First-principles data

1. SbRuFe2O6 in R3: SevenNet-l3i5 (machine-learned potential) volume 11 Å³/atom
2. ordered GaAs0.8Sb0.2 in R3m, +1.2% uniaxial strain along [0001]: PBEsol volume 24 Å³/atom